Nb$_6$RhAu (Pm$\bar{3}$) was studied in GGA-PBEsol, where its compression modulus equals 211 GPa.